First-principles data

Compound, Theory, log10 of the hole concentration in cm⁻³, Decimal logarithm of the compensation charge density in cm⁻³, Dopant chemical potential relative to saturation [eV]
"4H-SiC, doped with 10^20.1 cm⁻³ Al, grown at 2200 °C with anion share 1", HSE06 defect energies in mass action, 19.06, 16.98, -0.189